{"compound": "clean W(110)", "system": "reaction MoO2(acac)2 → C10H13MoO6* + H* (by C-H scission; MoO2(acac)2 = bis(acetylacetonato)dioxomolybdenum) at a full inhibitor layer of (dimethylamino)trimethylsilane (bound by SiMe3(NMe2) → SiC5H14N* + ½ H2; 2.0 per nm²), 1.48 nm² cell, gas at 10 Pa", "method": "transition-state theory on rev-vdW-DF2//r²SCAN+rVV10", "remark": "not checked against measurements; assumes that the H is carried off; with estimated vibrations", "log10(r_net / s⁻¹) per site at 150 °C, competing reactions neglected": -16.1, "log10(r_net / s⁻¹) per site at 250 °C, competing reactions neglected": -10.5, "log10(r_net / s⁻¹) per site at 350 °C, competing reactions neglected": -7.6}
{"compound": "bare Cu(110)", "system": "HfCl4 adsorbed on a full inhibitor layer of butanethiol (bound by BuSH → C4H9S* + ½ H2; 5.6 per nm²), 1.08 nm² cell", "method": "r²SCAN+rVV10", "d(Hf_mol···H_inh), shortest [Å]": 2.95, "elevation of the precursor's Hf above the highest non-hydrogen atom of the undisturbed layer [Å]": 3.3, "net Bader charge of the adsorbed molecule [e]": 0.00}
{"compound": "bare Mo(110)", "system": "reaction Ta(NtBu)(NMe2)3 → C10H26N4Ta* + H* (by C-H scission; Ta(NtBu)(NMe2)3 = (tert-butylimido)tris(dimethylamido)tantalum) at a full inhibitor layer of (dimethylamino)trimethylsilane (bound by SiMe3(NMe2) → SiC5H14N* + ½ H2; 2.0 per nm²), 1.54 nm² cell, gas at 10 Pa", "method": "transition-state theory on r²SCAN+rVV10", "remark": "not checked against measurements; a product has no bond to the surface, and might desorb; with estimated vibrations", "log10 of the rate constant of the reverse reaction in s⁻¹ at 250 °C": 7.5}
{"compound": "a-HfO2 with a surface OH coverage of 6.7 per nm²", "system": "bis(ethylbenzene)molybdenum adsorbed, 1.19 nm² cell", "method": "HSE06-D3(BJ)//r²SCAN+rVV10", "remark": "not checked against measurements; crowded by its periodic images; one patch of a glass that a learned potential made", "molecular adsorption energy, E(surface + molecule) − E(surface) − E(molecule) [eV]": -1.65}
{"compound": "a-SiO2 with a surface OH coverage of 4.1 per nm²", "system": "reaction O-[C10H23Si]* + Hf(NMe2)4 → O-Hf(NMe2)3* + [C10H23Si]NMe2 (Hf(NMe2)4 = tetrakis(dimethylamido)hafnium) at a full inhibitor layer of (dimethylamino)dimethyl(octyl)silane (bound by SiMe2(nOct)(NMe2) + H* → SiC10H23* + C2H7N; 2.8 per nm²), 1.45 nm² cell", "method": "HSE06-D3(BJ)//r²SCAN+rVV10", "remark": "not checked against measurements; one patch of a glass that a learned potential made; the slab has a lower form", "apparent barrier (transition state vs. separated reactants) [eV]": 2.10, "barrier height measured from the adsorbed state [eV]": 3.09, "E(adsorbed products) − E(separated reactants) [eV]": 1.29, "ΔE_r for non-interacting reactants going to non-interacting products [eV]": 0.71}
{"compound": "amorphous TiO2 (4.1 OH per nm²) after chemisorption of Mo(PhEt)2 as O-Mo(PhEt)(PhEt·H)* at O-H* sites, with no ligand released", "system": "reaction Mo(PhEt)(PhEt·H)* + H2 → MoH(PhEt)(PhEt·H)* + H* (with that H on an atom that held the fragment), 1.46 nm² cell", "method": "r²SCAN+rVV10", "remark": "not checked against measurements; a lower path may exist; one patch of a glass that a learned potential made; the precursor's own reaction is doubtful", "barrier height measured from the adsorbed state [eV]": 1.29, "apparent barrier (transition state vs. separated reactants) [eV]": 1.21}
{"compound": "bare TiSi2 (C54) (001)", "system": "reaction MoO2Cl2 → MoO2Cl* + Cl* at a full inhibitor layer of butylphosphonic acid (bound by BuPO3H2 → PC4H10O3* + H*; 3.8 per nm²), less one molecule per cell,, 1.57 nm² cell, gas at 10 Pa", "method": "transition-state theory on r²SCAN+rVV10", "remark": "not checked against measurements; from a constrained structure, not a true saddle; no saddle was found; the slab has a lower form; with estimated vibrations", "log10(r_net / s⁻¹) per site at 250 °C, competing reactions neglected": 4.2, "log10(r_net / s⁻¹) per site at 400 °C, competing reactions neglected": 4.2, "log10(r_net / s⁻¹) per site at 550 °C, competing reactions neglected": 4.1}
{"compound": "amorphous Si3N4 with 4.3 NH2 and 4.3 NH per nm²", "system": "reaction N-H* + Cu(dmap)2 → N-Cu(dmap)* + Hdmap (Cu(dmap)2 = bis(1-dimethylamino-2-propoxo)copper), 2.33 nm² cell, gas at 10 Pa", "method": "transition-state theory on optB88-vdW//r²SCAN+rVV10", "remark": "r2SCAN+rVV10 missed its lab check on sticking probabilities; its edge-sharing tetrahedra may be unusually reactive; one patch of a glass that a learned potential made; the slab has a lower form", "log10(r_net / s⁻¹) per site at 150 °C, competing reactions neglected": 0.4, "log10(r_net / s⁻¹) per site at 250 °C, competing reactions neglected": 2.6, "log10(r_net / s⁻¹) per site at 350 °C, competing reactions neglected": 2.6, "log10(r_net / s⁻¹) per site at 450 °C, competing reactions neglected": 2.1}
{"compound": "amorphous MoO3 with 4.1 OH per nm² (a model of molybdenum's native oxide), carrying the product of O-H* + Ru(EtCp)(dmpd) → O-Ru(EtCp)* + Hdmpd", "system": "H2 adsorbed, 1.46 nm² cell, gas at 10 Pa", "method": "transition-state theory on HSE06-D3(BJ)//r²SCAN+rVV10", "remark": "not checked against measurements; one patch of a glass that a learned potential made; the precursor's own reaction is doubtful", "common logarithm of the fraction of sites occupied by the intact molecule at equilibrium at 250 °C, disregarding reactions": -7.0}
{"compound": "(0001) facet of hexagonal La2O3 bearing 10.0 hydroxyl (OH) groups per square nanometer", "system": "reaction Ru(tmm)(CO)3 → RuC7H6O3* (in which the surface's O-H bond parts; Ru(tmm)(CO)3 = tricarbonyl(trimethylenemethane)ruthenium), 1.20 nm² cell, gas at 10 Pa", "method": "transition-state theory on HSE06-D3(BJ)//r²SCAN+rVV10", "remark": "r2SCAN+rVV10 missed its lab check on sticking probabilities; includes a rearrangement of the surface; the slab has a lower form; the surface has many forms, and lower ones may exist", "Arrhenius activation energy for reaction from the adsorbed state (250 °C) [eV]": 0.68, "log k (base 10, k in s⁻¹) for the surface reaction from the adsorbed state at 250 °C": 5.3, "log10 of forward reaction events per site per second at 250 °C, disregarding the reverse reaction": 0.2}
{"compound": "bare Ru(0001)", "system": "reaction Ru(acac)2(CO)2 → Ru(acac)(CO)2* + acac* (Ru(acac)2(CO)2 = bis(acetylacetonato)dicarbonylruthenium) at a full inhibitor layer of butanethiol (bound by BuSH → C4H9S* + ½ H2; 5.7 per nm²), less one molecule per cell,, 1.57 nm² cell", "method": "optB88-vdW//r²SCAN+rVV10", "remark": "not checked against measurements; from a constrained structure, not a true saddle", "apparent barrier (transition state vs. separated reactants) [eV]": 3.45, "barrier height measured from the adsorbed state [eV]": 4.52, "inhibitor-induced shift in transition-state energy (inhibited minus uninhibited surface, each at its best site) [eV]": 6.06}
{"compound": "bare TiN(100)", "system": "reaction Y(MeCp)3 → Y(MeCp)2* + MeCp* (Y(MeCp)3 = tris(methylcyclopentadienyl)yttrium) at a full inhibitor layer of butanethiol (bound by BuSH → C4H9S* + ½ H2; 5.6 per nm²), 1.78 nm² cell, gas at 10 Pa", "method": "transition-state theory on rev-vdW-DF2//r²SCAN+rVV10", "remark": "not checked against measurements; a structure isn't fully relaxed; a surface atom is drawn up, over an unknown barrier; from a constrained structure, not a true saddle; its electronic state is in doubt; the final products' energy is unknown; the reference layer relaxed to a lower form; with estimated vibrations", "log10(r_net / s⁻¹) per site at 150 °C, competing reactions neglected": -97.2, "log10(r_net / s⁻¹) per site at 250 °C, competing reactions neglected": -79.1, "log10(r_net / s⁻¹) per site at 350 °C, competing reactions neglected": -66.8}